(100) MoZrGe surface [Pnma], 14.0 Å film / PBEsol / density of states within about 0.2 eV of the Fermi level: 0.576 states/eV per atom
(001) Sn2In surface [I4/mmm], 14.7 Å film / LDA (remark: doubtful) / density of states within about 0.2 eV of the Fermi level: 0.635 states/eV per atom
Ti6NO [P-31c], (10-11) surface, 8.0 Å film / PBEsol / density of states within about 0.2 eV of the Fermi level: 1.012 states/eV per atom
TaNbC2 [I41/amd], (001) surface, 8.9 Å film / PBEsol / density of states within about 0.2 eV of the Fermi level: 0.379 states/eV per atom
V3S2 [I4/mmm], sheet, 3 layers / r2SCAN+rVV10 / density of states within about 0.2 eV of the Fermi level: 0.600 states/eV per atom
PdTiZr [I4mm] / r²SCAN / density of states within about 0.2 eV of the Fermi level: 0.765 states/eV per atom / mean Fermi velocity: 3.469 10⁵ m/s
(10-10) Pd6Ge2S surface [P-62m], 12.0 Å film / r2SCAN+SOC / density of states within about 0.2 eV of the Fermi level: 0.417 states/eV per atom
(110) PdPtMgGe surface [F-43m], 4.4 Å film / r2SCAN+rVV10 / density of states within about 0.2 eV of the Fermi level: 0.567 states/eV per atom
La4ZnAl2 [R-3m], (10-11) surface, 8.9 Å film / r²SCAN / density of states within about 0.2 eV of the Fermi level: 0.838 states/eV per atom
Al4CuAg2 [Imm2] / PBEsol / density of states within about 0.2 eV of the Fermi level: 0.338 states/eV per atom
PdSnSe3 [P21/m], sheet, 2 layers / r2SCAN+D3(BJ) (remark: doubtful: the k-mesh, or the interpolation on it, may be too coarse) / density of states within about 0.2 eV of the Fermi level: 0.379 states/eV per atom
Y3AgAl3Ge2 [P-62m], (10-10) surface, 6.0 Å film / PBEsol / density of states within about 0.2 eV of the Fermi level: 0.306 states/eV per atom
CuTiHf [P4/nmm] / HSEsol / density of states within about 0.2 eV of the Fermi level: 0.371 states/eV per atom
GaFeSc4, (010)-oriented film, about 12 Å thick (on the ordered crystal's own axes), with Mg for the outermost Sc / MS-PBEl / density of states within about 0.2 eV of the Fermi level: 0.998 states/eV per atom
(101) RhHf5Sb2 surface [I4/mcm], 4.9 Å film / r²SCAN / density of states within about 0.2 eV of the Fermi level: 0.910 states/eV per atom
(110) inverse Heusler CoFe2Si surface [F-43m], 7.8 Å film / BEEF-vdW (remark: doubtful) / density of states within about 0.2 eV of the Fermi level: 0.727 states/eV per atom / spin polarisation near the Fermi level: -22.47 %
Cu7Ag2 [I4/mmm] / r2SCAN+SOC / density of states within about 0.2 eV of the Fermi level: 0.287 states/eV per atom
PdPtSi2 [P21/m] / r2SCAN+rVV10 / density of states within about 0.2 eV of the Fermi level: 0.229 states/eV per atom
(100) TiWHf2O8 surface [Cmm2], 10.0 Å film / r²SCAN / density of states within about 0.2 eV of the Fermi level: 0.170 states/eV per atom
Sr2PtIn6 [P-3m1], (10-10) surface, 11.2 Å film / rev-vdW-DF2 (remark: doubtful) / density of states within about 0.2 eV of the Fermi level: 0.460 states/eV per atom
(10-11) AgPt surface [P-3m1], 9.3 Å film / LDA / density of states within about 0.2 eV of the Fermi level: 0.851 states/eV per atom
(100) Sn2In4Au3 surface [I-4m2], 7.0 Å film / r²SCAN (remark: doubtful) / density of states within about 0.2 eV of the Fermi level: 0.486 states/eV per atom
AuPd2Fe [P4/mmm] / HSE12s / density of states within about 0.2 eV of the Fermi level: 0.252 states/eV per atom / spin polarisation near the Fermi level: -14.22 % / largest spin moment on one atom: 3.573 μB
Hf2CSi [P63/mmc] / OFR2 / density of states within about 0.2 eV of the Fermi level: 0.340 states/eV per atom
(001) orthorhombic AlPdY surface, 15.3 Å film / r²SCAN / density of states within about 0.2 eV of the Fermi level: 0.577 states/eV per atom
(11-20) Al4Cu2Ni3Pt surface [P3m1], 8.0 Å film / HISS / density of states within about 0.2 eV of the Fermi level: 0.343 states/eV per atom
TiTaZnC [R3m], (11-20) surface, 9.2 Å film / r2SCAN+SOC / density of states within about 0.2 eV of the Fermi level: 0.536 states/eV per atom
RuNi3Al4 [P4/mmm], (110) surface, 6.2 Å film / PBEsol / density of states within about 0.2 eV of the Fermi level: 0.480 states/eV per atom
(100) GaAu5Ba2 surface [I4mm], 13.0 Å film / HSE06 (remark: doubtful: the cells may differ in a second way, such as a distortion that only some of them made, so their differences needn't come from the stated change) / density of states within about 0.2 eV of the Fermi level: 0.367 states/eV per atom
(001) IrFe2 surface [C2/m], 11.7 Å film / PBEsol / density of states within about 0.2 eV of the Fermi level: 1.254 states/eV per atom / spin polarisation near the Fermi level: 5.51 % / largest spin moment on one atom: 2.509 μB
Ti6C5, (110)-oriented film, about 9 Å thick / PBEsol / density of states within about 0.2 eV of the Fermi level: 0.420 states/eV per atom
Hf3ScC2S2 [P3m1] / HSEsol / density of states within about 0.2 eV of the Fermi level: 0.281 states/eV per atom